Calculated properties

| Formula | Space group | Case | Method | Remark | Result |
|---|---|---|---|---|---|
| polar orthorhombic (Pca21) ZrO2 | - | (111) film at +3% biaxial strain | r2SCAN+rVV10 | - | mean Born effective charge on Zr atoms 5.37 e; mean Born effective charge on O atoms -2.69 e |
| amorphous InGaZnO4 (cooled at 270 K/ps) | - | In atom (bonded to 6 O at 2.03 to 2.27 Å), defect-free, quenched sample 3 | r2SCAN with semicore states | such values missed their lab check, which had only other elements; a learned potential made the glass | nuclear quadrupole interaction constant C_Q(¹¹⁵In) 241 MHz |
| Pca2₁ ZrO2 with 25% Ce on the cation sites | - | stress-free, one quasi-random Zr24Ce8O64 cell, single domain, axis 1 the long one and 3 along the polarization as counted from fluorite | PBEsol | not checked against measurements; the polar phase is strongly distorted | elastic stiffness C44 62 GPa; elastic stiffness C55 54 GPa; elastic stiffness C66 81 GPa |
| Mo(NH3)⁻ + CO⁺ ion-pair channel of gas-phase Mo(CO)(NH3) under electron impact | - | - | ωB97M-V//ωB97X-D3(BJ) | not checked against measurements | thermodynamic energy threshold E_thr at 0 K 15.08 eV |
| Mo | #229 | free-standing (110) slab, 0.89 nm thick,, 4 atomic layers | PBEsol + non-self-consistent spin-orbit coupling on rescaled r2SCAN geometries | - | electronic density of states at the Fermi energy, N(EF) 0.907 states/(eV atom) |
| methylated amorphous SiO2 (a model of SiOCH), with 2.8 Si-CH3 and 1.4 OH per nm² | - | reaction [C2H2O2]H* + RuO4 → [C2H2O2]ORuO2(OH)* at a full inhibitor layer of acetic acid (bound by AcOH + OH* → C2H3O2* + H2O; 0.7 per nm²), 1.45 nm² cell, gas at 10 Pa | transition-state theory on optB88-vdW//r2SCAN+rVV10 | not checked against measurements; one patch of a glass that a learned potential made; the slab may have a lower form; with estimated vibrations | decadic logarithm of the rate coefficient in s⁻¹ for reaction out of the adsorbed state at 250 °C -1.7 |
| gaseous In(NMe2)2 | - | name: bis(dimethylamido)indium | ωB97X-D3(BJ) | - | Hirshfeld partial charge on indium 0.41 e; q_Hirshfeld per NMe2 ligand -0.20 e; integrated spin density on the In atom (Hirshfeld partitioning) 0.61; net Hirshfeld spin per N(CH3)2 fragment 0.20 |
| gaseous MoMeCl | - | name: chloro(methyl)molybdenum | ωB97M-V without VV10//ωB97X-D3(BJ) | - | dipole moment μ 3.44 D |
| gaseous Ta(SiH3)F4 | - | name: tetrafluoro(silyl)tantalum | r2SCAN-D4//ωB97X-D3(BJ) | not checked against measurements | VIE 10.37 eV; adiabatic ionization energy (rearranged cation) 8.52 eV; adiabatic EA 1.35 eV; VDE (anion) 2.01 eV |
| Si(100)-(2×1) with every dimer capped by one OH and one H, the OH groups aligned on one side of the row | - | Br atom (in HBr; bonded to H; accepting an H bond from O) of reacted HBr (split into Br (with no bond to the surface) and H (on O)), coverage 0.85 per nm² | HSE06 ΔSCF on r2SCAN+rVV10 geometries | its lab check passed, but had no case like this; other products may be lower | Br 3d5/2 core ionization energy (relative to the vacuum level of the surface with no adsorbate, calibrated using one experimental peak) 72.77 eV |
| NH3 adsorbed on hydroxylated α-Al2O3(0001), with 5.1 terminal OH and 5.1 bridging OH per nm² | - | coverage 0.73 per nm², intact | HSE06-D3//r2SCAN+rVV10 | not checked against measurements; at best metastable, as a reacted form is lower in r2SCAN+rVV10; a bond of the surface opens | binding energy to the surface (negative if bound) -1.09 eV |
| 4H-CSi | #186 | Mg_Si defect, 4H polytype, quasi-cubic (k) Si site, charge -2, no free-carrier scattering, 1e20 defects/cm³, averaged over directions | HSE06 (partly with r2SCAN force constants) + T-matrix and Boltzmann transport | the same calculation in r2SCAN missed its lab check on dopants that give free carriers; the defect's scattering is probably a little low | thermal conductivity (lattice part, 200 K) 601 W m-1 K-1; thermal conductivity (lattice part, 400 K) 218 W m-1 K-1; thermal conductivity (lattice part, 600 K) 137 W m-1 K-1 |